Simulation summary

Be3Hg2ZnS6 (P3m1) was studied in r2SCAN+SOC, where its mean electron mass equals 0.27 m_e.